crystal, symmetry, method, result
Sr6ZnAl, I4/mmm, DFT-r2SCAN, bulk elastic modulus 18 GPa
KLiHgBr4, P21/m, r2SCAN+rVV10, cell volume per atom 29.4 Å3/atom
Li2FeV(PO4)2(OH)2, P-1, r2SCAN+U shifted to the HSE06 gap, calculated absorption edge offset above E_g 0.09 eV; direct absorption edge (α = 10 μm⁻¹) 3.75 eV; α_dir(589 nm) 0.00 per μm; ideal solar conversion efficiency of a 0.5 micron thick PV cell without phonon-assisted absorption 5.8 %
C22H17As, P21, r2SCAN+rVV10 shifted to the HSE06 gap, refractive index extrapolated to infinite wavelength 2.00; high-frequency dielectric constant 4.00; n(589 nm) 2.23; optical birefringence (λ → ∞) 0.456; Δn(589 nm) 0.867; direct absorption edge (α = 1 μm⁻¹) 2.64 eV
ZrTi3Nb3, P21/m, DFT-r2SCAN, "plasma energy ħω_p 2.36 eV; r.m.s. Fermi speed 1.74 ×10⁵ m/s; ρ_0λ product 17.0 ×10⁻¹⁶ Ω m²; minimum unscreened plasma frequency 2.23 eV; ω_p,max 2.56 eV; resistivity scaling figure of merit ρλ for the best axis 14.5 ×10⁻¹⁶ Ω m²"
(NH4)2Fe(C2O4)Cl3·2H2O, P21/m, r2SCAN+U+rVV10, energy above the convex hull 59 meV per atom; ρ 1.83 g/cm3
Ba3Au2Sb2, C2/m, r2SCAN+rVV10, volume-normalised absorption cross-section of a small spherical particle in water over 400–700 nm 13 μm²/μm³; volume-normalised absorption cross-section of a small spherical particle in water over 700–1350 nm 9.5 μm²/μm³
Sc3ZnGa3, C2/m, DFT-r2SCAN, electric field gradient (EFG) V_zz at zinc nuclei 3.75 ×10²¹ V/m²; EFG asymmetry (Zn) 0.40; modulus of the zinc nuclear quadrupole coupling e²Qq/h 11.1 MHz; highest pure quadrupole resonance frequency of zinc 3.22 MHz
TiNb5Rh6, Immm, DFT-r2SCAN, density of states at the Fermi level 0.69 per eV per atom
Fr2KZnF6, Fm-3m, DFT-r2SCAN, density of states at the Fermi level 0.88 per eV per atom
TlZnPO4 (thallium zinc phosphate), P21, r2SCAN shifted to the HSE06 gap, direct absorption edge (α = 1 μm⁻¹) 5.25 eV; calculated absorption edge offset above E_g 0.17 eV; direct absorption edge (α = 10 μm⁻¹) 5.54 eV; α_dir(589 nm) 0.00 per μm; ideal solar conversion efficiency of a 0.5 micron thick PV cell without phonon-assisted absorption 0.0 %
YBiF6, Fm-3m, DFT-HSE06, calculated bandgap 6.93 eV
Sr2Au4Ga3Sb, P-4m2, DFT-r2SCAN, Im ε_inter at ħω = 0.5 eV 67; Im ε_inter at ħω = 0.75 eV 38; Im ε_inter at ħω = 1 eV 34; Im ε_inter at ħω = 1.25 eV 30; Im ε_inter at ħω = 1.5 eV 21; Im ε_inter at ħω = 2 eV 17
Hf4CoCu, P4/mmm, DFT-r2SCAN, average Bader charge of Hf 0.62 e; average Bader charge of Co -1.32 e; average Bader charge of Cu -1.18 e
Ba3SnP4, Pnma, r2SCAN+rVV10 shifted to the HSE06 gap, calculated absorption edge offset above E_g 0.21 eV; direct absorption edge (α = 10 μm⁻¹) 1.36 eV; α_dir(589 nm) 22 per μm; ideal solar conversion efficiency of a 0.5 micron thick PV cell without phonon-assisted absorption 26.3 %
Ca8In2Sn, C2/m, DFT-r2SCAN, net spin magnetic moment including spin–orbit interaction 0.83 μB per formula unit